Computed values

Calculations on the reaction SnCl4(g) → SnCl3* + Cl* (dissociative adsorption; SnCl3 goes to the Ge atom and Cl to the Si atom) at neighbouring atoms of two dimers in one row (bare Si and bare Ge) on H/Si(001)-(2×1), H-covered everywhere but the reaction site (surface supercell of 2.36 nm²) with rev-vdW-DF2//r²SCAN+rVV10 (remark: not checked against measurements) yield a pre-reaction adsorption energy, negative when bound of -0.65 eV and a reaction energy from separated reactants to product of -3.26 eV.
Calculations on the reaction B(CH3)3(g) → B(CH3)2* + CH3* (dissociative adsorption; B(CH3)2 goes to the C atom and CH3 to the Si atom) at an atom of a step's edge and a top atom bonded to it (bare Si and bare C) on otherwise H-covered 4H-SiC(000-1) with bilayer steps (2.62 nm² cell) with r²SCAN+rVV10 (remark: not checked against measurements) yield a pre-reaction adsorption energy, negative when bound of -0.95 eV and a reaction energy from separated reactants to product of -2.86 eV.